First-principles data

formula & symmetry & system & method & remark & result \\
\hline
Sc$_5$YS$_6$ & C2/m, no. 12 & (010) face, 11.0 Å thick film & r2SCAN+SOC & doubtful & average DOS within approximately ±0.2 eV of the Fermi level 0.424 states/eV per atom \\
Pt$_3$S$_2$Se$_2$Te$_2$ & Cm, no. 8 & (010) face, 3.8 Å thick film & SG4 & - & ionization energy 5.1 eV \\
OsSbTe & P2$_1$/c, no. 14 & - & HSE06 & - & average distance from Te to its 4 nearest neighbors 2.666 Å \\
IrMnZr & C2/m, no. 12 & - & PBEsol & - & lattice constant a 8.674 Å; b-axis length 5.301 Å; length of lattice vector c 4.863 Å \\
Y$_3$LaAs$_4$ & Cmmm, no. 65 & As$_\text{i}^{0}$, 48-atom supercell & PBEsol & - & average DOS within approximately ±0.4 eV of the Fermi level 0.174 states/eV per atom \\
Heusler InCu$_2$Ti & - & Ti$_\text{In}^{0}$, 32-site supercell, all Δμ = 0 relative to the elemental phases & PBEsol & - & E$_{form}$ 0.5 eV \\
MgLiFrTe$_2$ & I$\bar{4}$m2, no. 119 & - & r2SCAN+SOC & - & theoretical maximum gap around the Fermi energy 2.655 eV; theoretical energy separation between the highest filled and lowest empty states 2.655 eV \\
CaNi2O5 & Pmmn & (100) surface, 8.9 Å film & PBEsol+DMFT & - & largest persistent d-electron local moment in the paramagnet 1.334 μ_B; largest instantaneous d-electron local moment 1.586 μ_B \\